BaCuScS3 in Cmcm, #63 by r2SCAN+rVV10 → net magnetic moment μ 0.00 μB per atom
Lu2W3Os in R-3m, #166 by r2SCAN → net magnetic moment μ 0.00 μB per atom
A15 Mo3Os by r2SCAN → net magnetic moment μ 0.00 μB per atom
K2CoH5 in Immm by r2SCAN → net magnetic moment μ 0.00 μB per atom